Simulation summary

Compound  Space group  Case  Functional  Remark  Result
InSbSe3  -  neutral point defect v_In in a sheet, 35 atoms per supercell  DFT-r2SCAN  doubtful  work function 6.06 eV
cesium nickel palladium selenide (Cs2Ni2PdSe4)  No. 12  -  DFT-PBE  -  mean bond length at the Ni site for 4-fold coordination 2.345 Å; mean bond length at the Pd site for 4-fold coordination 2.496 Å
ordered Ta0.5Nb0.5C(110) slab  No. 123  6.7 Å thick  DFT-PBEsol  -  mean density of states in a window of roughly ±0.2 eV centred on E_F 0.409 states/eV per atom
TiSi3O8  No. 71  -  DFT-r2SCAN  -  electron effective mass m* 1.62 m_0